Computed values

- single Mo adatom on Cu(111) with Pd in a quarter of its top layer: r²SCAN+rVV10 (remark: this method missed its lab check on metal adatoms; the added element's arrangement is assumed) adatom adsorption energy E$_{ads}$ (gas-phase atom as zero, negative if bound) -2.592 eV